Al-for-W substitution in amorphous W$_2$N, avg. over sites by PBEsol on r²SCAN geometries (remark: not checked against measurements; a learned potential made the glass; some hops end in hardly any well; sites were chosen for an easy hop of the host's atom) -> vacancy-hop activation energy relative to W self-diffusion (migration barrier difference minus binding energy) -0.92 eV
Hf-for-W substitution in amorphous WSi$_2$, avg. over sites by PBEsol on r²SCAN geometries (remark: not checked against measurements; a learned potential made the glass; other atoms move most in some hops; only 2 sites gave a value; sites were chosen for an easy hop of the host's atom) -> vacancy-hop activation energy relative to W self-diffusion (migration barrier difference minus binding energy) -1.43 eV